formula & space group & functional & remark & max. atomic moment [Bohr magnetons] & magnetisation μ$_{0M}$ [T] & E(lowest non-FM order) − E(FM) [meV per magnetic atom] \\
\hline
Cl$_4$Cs$_2$F$_2$Rh & I4/mmm & r2SCAN+rVV10 & the magnetic order is undecided & 0.57 & 0.05 & 0.0 \\